First-principles data

Task: estimate the r2SCAN+rVV10 result for Lu2Cs3Cl9 in No. 167.
Answer: bulk modulus K 18 GPa

Task: estimate the DFT (r2SCAN) result for Zr2FeAu in P4/mmm.
Answer: average QTAIM atomic volume of Zr 15.0 Å³, average QTAIM atomic volume of Fe 18.6 Å³ and average QTAIM atomic volume of Au 25.0 Å³

Q: What does DFT (r2SCAN) give for Sn6AuPt3 in No. 166 (remark: metallic, and in good metals electrons carry most of the heat)?
A: The B/G is 3.81, the longitudinal elastic wave velocity (vl) is 3.54 km s⁻¹, the transverse elastic wave velocity vt is 1.56 km s⁻¹, the mean sound velocity vm is 1.76 km s⁻¹, the ΘD is 187 K and the theoretical minimum κL is 0.47 W m-1 K-1.

Q: What does DFT (r2SCAN) give for K2Au in I4/mcm?
A: The ħω_p (intraband, unscreened) is 2.64 eV, the lowest bare plasma energy over all polarisations is 2.29 eV, the lowest plasmon frequency is 1.39 eV, the above-plasmon transparency window width is 0.53 eV, the solar absorptivity of the opaque material is 59 % and the daylight transmittance of a 10 nm film is 73 %.